According to HSE06, F on Se's site in AgIn3P2Se2 (space group P-4m2) has a (1+/0) level relative to the valence band maximum of 0.93 eV and a (1+/0) level's depth below the conduction band minimum of 0.01 eV.

According to DD-RSH-CAM, In at the Cd position in tetragonal Ag2CdSe4Si (space group I-42m, no. 121) (remark: further charges may be stable) has a (1+/1-) level relative to the valence band maximum of 1.72 eV and a (1+/1-) level's depth below the conduction band minimum of 0.07 eV.